| formula | system | method | remark | 5th peak energy in O K-XANES (of 5 peaks) [eV] |
|---|---|---|---|---|
| In-Ga-Zn oxide (amorphous, 3:1:2 metal atomic ratio) | O atom (neighbours Ga at 1.90 Å (which has 4 O), Zn at 1.98 Å (4 O), In at 2.13 Å (5 O); 1.72 Å from the defect) at an O vacancy (charge +2; the missing O was bonded to 3 In and 1 Ga; nearest metals Ga at 2.2 Å, In at 2.3 Å, In at 2.4 Å, In at 2.5 Å and Zn at 3.2 Å), spectral broadening 1 eV, measured ZnO peak used as the energy calibration standard | LAK with a full core hole on r2SCAN geometries | such values missed their lab check; a learned potential made the glass | 546.4 |
| amorphous InGaZnO4 quenched at 270 K/ps | O atom (neighbours Zn at 1.93 Å (which has 4 O), Zn at 1.94 Å (3 O), Zn at 1.98 Å (4 O), In at 2.34 Å (6 O)), sample 6, generated by quenching, no defect introduced, smeared by 1 eV, energy axis anchored to the peak position measured for ZnO | LAK with a full core hole on r2SCAN geometries | such values missed their lab check; a learned potential made the glass | 546.3 |